* tetragonal As4BeGe2Zn (I-4, No. 82), -1% strain applied along the [110] axis: SevenNet-l3i5+D3(BJ) (machine-learned potential) lowest zone-center optical phonon frequency (negative if imaginary) 70.50 cm-1
* tetragonal CuRbS (I4/mmm, No. 139): PBEsol elastic stiffness coefficient c44 -2.54 GPa
* hexagonal GaPd2Zr (P63/mmc, No. 194): HSE06 mean density of states in a window of roughly ±0.2 eV centred on E_F 0.493 states/eV per atom
* tetragonal Ba2Bi2O5 (P4/mmm, No. 123): r2SCAN mass per unit volume 7.882 g/cm^3, mean distance to the closest neighbouring atom 2.382 Å, length of lattice vector a 4.556 Å, unit-cell parameter c 7.841 Å, average distance from the Bi site to its 5 nearest neighbors 2.244 Å
* tetragonal CuMg4Tl (I422, No. 97): HSE06 ΔH_f 0.00 eV/atom
* tetragonal Al4NP3 (P-4m2, No. 115): SevenNet-l3i5+D3(BJ) (machine-learned potential) elastic stiffness coefficient c44 63.44 GPa, polycrystalline Poisson's ratio ν (Hill average) 0.304, H_V (empirical estimate) 6.656 GPa, isotropic aggregate V_P 7.693 km s⁻¹, shear sound speed (polycrystalline) 4.079 km s⁻¹, elastic Debye temperature θ_D 529.6 K
* scheelite hafnium germanate: r2SCAN ΔH_f -2.83 eV/atom
* monoclinic Cd2PbRb2Se4 (C2/m, No. 12), +1% strain applied along the [010] axis: WC volume per atom 30.1 Å³ per atom